Simulation summary

SiTe2 (space group I-42d); a calculation of effective masses (r2SCAN on HSE06+D3's structure, without spin-orbit coupling); distance from the electrons' edge to the other spin's: 0.00 eV; electrons' distance to the next band at their edge: 0.05 eV; holes' least distance to the next band, among the states near their edge: 0.33 eV; hole mass in the lightest direction: 0.36 mₑ; hole mass in the heaviest direction: 0.59 mₑ; distance from the holes' edge to the other spin's: 0.00 eV
Ca$_{3}$MoO$_{6}$ (space group R-3); a calculation of effective masses (r2SCAN on HSE06's structure, without spin-orbit coupling); distance from the electrons' edge to the other spin's: 0.00 eV; electrons' distance to the next band at their edge: 0.19 eV; holes' least distance to the next band, among the states near their edge: 0.01 eV; hole mass in the lightest direction: 4.91 mₑ; hole mass in the heaviest direction: 6.91 mₑ; distance from the holes' edge to the other spin's: 0.00 eV